Simulation summary

* gaseous MoOS2, name: oxodisulfidomolybdenum: ωB97X-D3(BJ) vibrational zero-point energy 0.180 eV